Simulation summary

When the C11b MoSi2 (411) twin boundary is calculated with r²SCAN + Landauer transport (remark: this method missed its lab check on pure metals' clean boundaries; may not be converged; sensitive to the cell, as the crystal has few channels), the AR is 36.9 fΩ m², the mean electron reflection probability is 80.8 % and the Landauer conductance per unit cross-sectional area is 0.02188 ×10¹⁵ S/m².